crystal & symmetry & system & method & remark & substitution energy [eV] \\
\hline
Cu2ZnSiS4 & Pc & Pb substituting for Cu (site 2 of 2), 1 in 8 & r2SCAN+SOC & doubtful: it includes the strain energy of another functional's geometry & 2.73 \\
A15 Nb3Ge & Pm-3n & Y substituting for Nb, 1 in 24 & DFT-LDA & doubtful: it includes the strain energy of another functional's geometry & 1.03 \\
MoPd$_6$Al intermetallic & P4/mmm, No. 123 & Sn substitutional on Al, 1 in 4 & r²SCAN & doubtful: it includes the strain energy of another functional's geometry & 0.85 \\
magnesium cadmium selenide MgCd$_2$Se$_3$ & P1, No. 1 & Cl substitutional on Se (site 1 of 6), 1 in 12 & GGA-PBEsol & - & 0.48 \\
chalcopyrite copper indium selenide & I$\bar{4}$2d, No. 122 & Hg substitutional on Cu, 1 in 8 & GGA-PBEsol & - & 0.84 \\
Cd$_3$ZnS$_2$Te$_2$ & Pm, No. 6 & As substitutional on S (next to 4 Cd), 1 in 8 & GGA-PBEsol & - & 1.99 \\
SrCaCu2As2 & P-3m1 & Te substituting for As, 1 in 8 & GGA-PBEsol & - & 0.48 \\
tetragonal molybdenum digermanide & - & Cd substitutional on Mo, 1 in 9 & r2SCAN+rVV10 & - & 3.40 \\
Ni2In-type MnCoGe & - & Si substitutional on Ge, 1 in 12 & PET-OMat-S (machine-learned potential) & - & -0.62 \\
SnSi$_2$As$_4$ & P$\bar{4}$2m, No. 111 & In substitutional on Sn, 1 in 4 & PET-OMat-S+D3(BJ) (machine-learned potential) & - & 0.01 \\
Hf2Cr3Si & P63/mmc & Zr substituting for Hf, 1 in 12 & SevenNet-0 (machine-learned potential) & - & 0.19 \\
Ti2GaN & P63/mmc & Sb substituting for Ga, 1 in 8 & PET-OMat-S (machine-learned potential) & - & 0.41 \\
CrMo$_2$CN$_2$ & P$\bar{6}$m2, No. 187 & S substitutional on N, 1 in 8 & MACE-MPA-0 (machine-learned potential) & - & 1.02 \\
zirconium gold tin carbide Zr$_4$AuSnC$_2$ & P$\bar{6}$m2, No. 187 & Pd substitutional on Au, 1 in 4 & PET-OMat-S (machine-learned potential) & - & 0.11 \\
alpha-stannous sulfide & - & Co substitutional on Sn, 1 in 16 & AM05 & doubtful: it includes the strain energy of another functional's geometry & 2.26 \\
Hf$_3$S$_2$SeTe$_3$ & Cm, No. 8 & Ta substitutional on Hf (next to 2 S, 1 Se and 3 Te), 1 in 9 & r2SCAN+D3(BJ) & - & 2.25 \\
GdTaO4 & P2/c & V substituting for Ta, 1 in 4 & r²SCAN & doubtful: it includes the strain energy of another functional's geometry & 2.29 \\
K2NiF4-type calcium orthosilicate & - & Ag substitutional on Ca, 1 in 10 & DFT-LDA & doubtful: it includes the strain energy of another functional's geometry & 7.85 \\
InGaAlSb3 & P3m1 & Ge substituting for In (site 1 of 2), 1 in 6 & PET-MAD-S 1.6 (machine-learned potential) & - & 0.71 \\
ZrNi$_4$In intermetallic & F$\bar{4}$3m, No. 216 & Au substitutional on Ni, 1 in 16 & HSE & doubtful: it includes the strain energy of another functional's geometry & 0.39 \\
Nb$_2$MoRu$_4$Ag intermetallic & P4/mmm, No. 123 & Pd substitutional on Ag, 1 in 4 & rev-vdW-DF2 & doubtful: it includes the strain energy of another functional's geometry & -0.73 \\
barium iron zinc oxide Ba$_3$Fe$_2$ZnO$_9$ & P$\bar{3}$m1, No. 164 & Sr substitutional on Ba (site 1 of 2), 1 in 6 & OFR2 & doubtful: it includes the strain energy of another functional's geometry & -0.14 \\
TaNbGe & Pnma & In substituting for Ge, 1 in 8 & GGA-PBEsol & - & 2.09 \\
magnesium gallium tin nitride MgGa$_2$SnN$_4$ & I$\bar{4}$2m, No. 121 & Bi substitutional on Sn, 1 in 4 & PET-OMat-S (machine-learned potential) & - & 2.47 \\
NbV$_2$ intermetallic & Fd$\bar{3}$m, No. 227 & W substitutional on Nb, 1 in 8 & MACE-MPA-0 (machine-learned potential) & - & 0.09 \\
Ti$_2$Ni$_2$Ag intermetallic & P4/mbm, No. 127 & Ta substitutional on Ti, 1 in 12 & GGA-PBEsol & - & 0.59 \\
Li2Mg2BiAs & P-4m2 & Cd substituting for Mg, 1 in 8 & HSE & doubtful: it includes the strain energy of another functional's geometry & 0.72 \\
iron aluminum silicide Fe$_2$AlSi & P4/mmm, No. 123 & Co substitutional on Fe, 1 in 16 & r2SCAN+rVV10 & doubtful: it includes the strain energy of another functional's geometry & -0.83 \\
YNiIn$_2$ intermetallic & Cmcm, No. 63 & Zn substitutional on Ni, 1 in 8 & GGA-PBEsol & - & 0.42 \\
Sc$_6$GeS$_5$ & C2/m, No. 12 & B substitutional on S (site 3 of 3), 1 in 20 & DFT-LDA & doubtful: it includes the strain energy of another functional's geometry & 3.26 \\
palmierite-type strontium orthovanadate & - & Ti substitutional on vanadium, 1 in 4 & r²SCAN & - & 1.80 \\
lead hafnium tin oxide Pb$_3$Hf$_2$SnO$_9$ & P3m1, No. 156 & S substitutional on O (site 2 of 3), 1 in 18 & GGA-PBEsol & - & 2.93 \\